First-principles data

Mo2WCrS8 in Cmcm was studied in HSE06+D3, where its largest atomic moment equals 1.58 μB and its magnetisation equals 0.00 T.
AcCrO3 in Pm-3m was studied in GGA-PBEsol, where its largest atomic moment equals 2.13 μB, its magnetisation equals 0.00 T and its lead of parallel spins over the best other order equals -251 meV per magnetic atom.